WC run on monoclinic GeSnSi4N8 [Pm, #6] (remark: doubtful: it includes the strain energy of another functional's geometry) finished: ΔE_mix vs. Pm GeSi5N8 and Pm GeSn5N8 = 90.97 meV atom⁻¹